tetragonal BrI₂Na₃ [I4/mmm], (1 1 0)-oriented surface, t_film = 6.3 Å by BLYP (remark: doubtful: it includes the strain energy of another functional's geometry) => surface energy 0.0 J/m²
HfTi2Ga2 [P4/mbm], (100) surface, 3.6 Å film by r²SCAN => mean distance to the nearest neighbour 2.743 Å, distance between the film's outermost nuclei 2.153 Å, shortest distance between two atoms 2.680 Å
tetragonal ordered Sn₀.₂₅Si₀.₂₅Ge₀.₅ [P-4m2], Pb substitutional on Si (site 1 of 2), 1 out of 8 by rVV10 (remark: doubtful: it includes the strain energy of another functional's geometry) => substitution energy 0.6 eV
cubic IrMnNbRu [F-43m], (1 1 0)-oriented surface, t_film = 4.4 Å by vdW-DF => work function 4.1 eV
Ag3CuCo2Sn2 [R-3m] by r²SCAN (remark: doubtful) => spin polarisation near the Fermi level -34.20 %, largest spin moment on one atom 1.325 μB
MgCdZnTe3 [Imm2], (010) surface, 6.7 Å film by r2SCAN+rVV10 => ionization potential 5.5 eV
cubic AsMo₃ [Pm-3n] by WC => density of states within about 0.4 eV of the Fermi level 0.677 states/eV per atom
tetragonal Cl₄SrZn [I4₁/a] by SevenNet-0 (machine-learned potential) => energy of formation -1.9 eV per atom
orthorhombic OSn [Pca2₁], two-dimensional structure, 1L by r2SCAN+rVV10 => mean electron mass 0.71 electron masses
trigonal GeMg₂ [P31m], neutral interstitial H atom, 27-atom supercell by HISS => density of states within about 0.4 eV of the Fermi level 0.132 states/eV per atom
monoclinic C₅Zr₆ [C2/m], neutral interstitial B atom, carbon-rich, 33 atoms/cell by PET-MAD-S 1.6 (machine-learned potential) => defect formation energy 0.0 eV
akimotoite (MgO₃Si) [R-3], Br substitutional on O, 4.17% Br doping by WC => net spin moment of the cell 1 μB, largest spin moment on one atom 0.448 μB
monoclinic ordered Hg₀.₆Zn₀.₄Se₀.₄Te₀.₆ [Cm] by GAM => calculated band gap 0.0 eV
trigonal Ba₂S₃Sr [P-3m1], Y substitutional on Ba, 1 out of 18 by r2SCAN+D3(BJ)-ATM+SOC (remark: doubtful: it includes the strain energy of another functional's geometry) => substitution energy 0.6 eV
orthorhombic FeIrNbNi [Pmmm], Li substitutional on Ni, 1 out of 8 by r2SCAN+rVV10 (remark: doubtful: it includes the strain energy of another functional's geometry) => substitution energy 1.2 eV
YLu2TaO7 [Cmcm] by CAM-B3LYP => calculated widest gap near the Fermi level 8.314 eV, calculated gap between filled and empty levels 8.314 eV
tetragonal AlMnV₄ [P4/mmm] by HSE06 => calculated band gap 0.0 eV
α-N₃Rb [I4/mcm], Ra substitutional on Rb, 1 out of 8 by HSE06 => calculated widest gap near the Fermi level 4.954 eV, calculated gap between filled and empty levels 0.000 eV
fergusonite LuO₄Ta [C2/c], Mn substitutional on Lu, 1 out of 4 by HSE06 => lattice constant a 6.790 Å, lattice constant b 10.91 Å, lattice constant c 4.976 Å, mean distance from the doped site to its 8 nearest neighbours 2.366 Å, change in volume per atom -1.295 %
orthorhombic CuS₃SrY [Cmcm], Sc substitutional on Y, 1 out of 6 by r2SCAN+rVV10+SOC => substitution energy 0.6 eV
tetragonal Au₂MgMn [P4/mmm] by HSE06 => calculated band gap 0.0 eV
tetragonal CdF₂ [P4₂/mnm], (1 1 0)-oriented surface, t_film = 7.2 Å by r²SCAN => ionization potential 8.6 eV [observed: CdF2 (Fm-3m): ionisation energy = 11.7 eV (photoemission threshold, Ar-sputtered and annealed surface, UPS)]
Cd6SSe2Te3 [Pmm2], neutral S interstitial, 24-atom cell by GW (G0W0 from r2SCAN) => calculated widest gap near the Fermi level 1.579 eV, calculated gap between filled and empty levels 1.579 eV
rhombohedral AuNi₃Sn₆ [R-3m], (11-20)-oriented surface, t_film = 4.3 Å by PBEsol => work function 4.4 eV